First-principles data

Q: What does r2SCAN+rVV10 give for a single Bi adatom on monolayer MoTe2?
A: The shortest distance to an Te atom at the most stable adsorption site is 3.57 Å, the had at the global-minimum site (zero at the clean surface's outermost atom) is 2.93 Å, the atoms-in-molecules (AIM) charge at the lowest-energy site is 0.08 e and the adatom local spin magnetic moment, magnitude, by Hirshfeld analysis at the energetically most favourable site is 2.37 μB.